First-principles data

1. BaCoSe$_2$O$_8$ in R$\bar{3}$: r2SCAN unit cell dimension a 5.033 angstrom, lattice parameter c 22.45 angstrom
2. β-PdCu, substitutional magnesium on the palladium site (Mg$_{Pd}$), 12.5% Mg: r2SCAN unit cell dimension a 2.987 angstrom, average nearest-neighbor distance at the 8-coordinate dopant site 2.615 angstrom, ΔV$_{atom}$/V$_{atom}$ 0.671 %
3. tantalum iridium boride Ta$_2$Ir$_6$B in Fm$\bar{3}$m: r2SCAN unit cell dimension a 7.995 angstrom
4. SrAu3Sn3 in Pmmn: r2SCAN unit cell dimension a 4.677 angstrom, unit cell dimension b 7.577 angstrom, lattice parameter c 9.538 angstrom